Computed values

When a vertical WSSe/MoTe2 heterostructure of monolayers is calculated with r2SCAN+rVV10 with HSE06 band edges (remark: this method failed a lab check: barrier for holes), the band offset VBM(MoTe2) − VBM(WSSe) is 0.160 eV.

We ran r2SCAN+rVV10 with HSE06 band edges on a vertical Mo0.75W0.25S2/WS2 heterostructure of monolayers (remark: this method failed a lab check: barrier for holes) and found that its band offset VBM(WS2) − VBM(Mo0.75W0.25S2) is 0.290 eV.

When a vertical PtSTe/PtSe2 heterostructure of monolayers is calculated with r2SCAN+rVV10 with HSE06 band edges (remark: this method failed a lab check: barrier for holes), the band offset VBM(PtSe2) − VBM(PtSTe) is -0.655 eV.

When a vertical WS2/WSeTe heterostructure of monolayers is calculated with r2SCAN+rVV10 with HSE06 band edges (remark: this method failed a lab check: barrier for holes), the band offset VBM(WSeTe) − VBM(WS2) is 1.144 eV.

When a vertical Mo0.5W0.5Te2/WSSe heterostructure of monolayers is calculated with r2SCAN+rVV10 with HSE06 band edges (remark: this method failed a lab check: barrier for holes), the band offset VBM(WSSe) − VBM(Mo0.5W0.5Te2) is -0.297 eV.

We ran r2SCAN+rVV10 with HSE06 band edges on a vertical Bi2Te2Se/GaS heterostructure of monolayers (remark: this method failed a lab check: barrier for holes) and found that its band offset VBM(GaS) − VBM(Bi2Te2Se) is -1.156 eV.

When a vertical PtSeTe/MoSe2 heterostructure of monolayers is calculated with r2SCAN+rVV10 with HSE06 band edges (remark: this method failed a lab check: barrier for holes), the band offset VBM(MoSe2) − VBM(PtSeTe) is -0.734 eV.

When a vertical HfNBr/GaS heterostructure of monolayers is calculated with r2SCAN+rVV10 with HSE06 band edges (remark: this method failed a lab check: barrier for holes), the band offset VBM(GaS) − VBM(HfNBr) is 0.175 eV.

When a vertical MoSeS/PtSTe heterostructure of monolayers is calculated with r2SCAN+rVV10 with HSE06 band edges (remark: this method failed a lab check: barrier for holes), the band offset VBM(PtSTe) − VBM(MoSeS) is 1.181 eV.

We ran r2SCAN+rVV10 with HSE06 band edges on Mo0.75W0.25Te2 on ZrSeS (remark: unreliable, as it has next to no gap; this method failed a lab check: barrier for holes) and found that its band offset VBM(ZrSeS) − VBM(Mo0.75W0.25Te2) is -1.118 eV.

We ran r2SCAN+rVV10 with HSE06 band edges on MoTeSe on WSSe (remark: this method failed a lab check: barrier for holes) and found that its band offset VBM(WSSe) − VBM(MoTeSe) is 0.516 eV.

When a vertical PtTeSe/Mo0.75W0.25Te2 heterostructure of monolayers is calculated with r2SCAN+rVV10 with HSE06 band edges (remark: this method failed a lab check: barrier for holes), the band offset VBM(Mo0.75W0.25Te2) − VBM(PtTeSe) is 0.397 eV.

When a vertical PtSeS/MoSe2 heterostructure of monolayers is calculated with r2SCAN+rVV10 with HSE06 band edges (remark: this method failed a lab check: barrier for holes), the band offset VBM(MoSe2) − VBM(PtSeS) is 0.983 eV.

We ran r2SCAN+rVV10 with HSE06 band edges on HfS2 on TeO2 (remark: this method failed a lab check: barrier for holes) and found that its band offset VBM(TeO2) − VBM(HfS2) is 0.277 eV.

We ran r2SCAN+rVV10 with HSE06 band edges on ZrSe2 on MoSeTe (remark: unreliable, as it has next to no gap; this method failed a lab check: barrier for holes) and found that its band offset VBM(MoSeTe) − VBM(ZrSe2) is 0.796 eV.

We ran r2SCAN+rVV10 with HSE06 band edges on a vertical PtS2/ZrNBr heterostructure of monolayers (remark: this method failed a lab check: barrier for holes) and found that its band offset VBM(ZrNBr) − VBM(PtS2) is -0.124 eV.